First-principles data

We ran PBE on 1T-platinum diselenide ((0001) plane strained biaxially by +1.5%, remaining dimensions unchanged) and found that its near-Fermi-level density of states (DOS, window half-width ≈ 0.2 eV) is 0.236 states/eV per atom and its average Fermi velocity is 4.626 10⁵ m/s. When cubic Cs₂TlNiF₆ in Fm3̄m is calculated with RPBE, the near-Fermi-level density of states (DOS, window half-width ≈ 0.2 eV) is 0.367 states/eV per atom, the spin polarisation near the Fermi level is 58.40 % and the maximum local spin moment is 0.968 Bohr magnetons. When rhombohedral NbTaC₂ in R3̄m (lattice fixed to that of HfTaC₂) is calculated with LDA (VWN), the near-Fermi-level density of states (DOS, window half-width ≈ 0.2 eV) is 0.356 states/eV per atom and the average Fermi velocity is 7.148 10⁵ m/s. When Sr2TiNbO6 in P4/mmm (-1.6% biaxial strain in the (110) plane) is calculated with PBEsol, the a-axis lattice constant is 3.956 Å, the lattice parameter c is 7.789 Å, the crystal density is 5.613 g/cm^3, the ⟨dNN⟩ is 2.106 Å, the minimum distance from Ti to its nearest neighbors is 1.930 Å and the maximum first-shell bond length around titanium is 1.978 Å.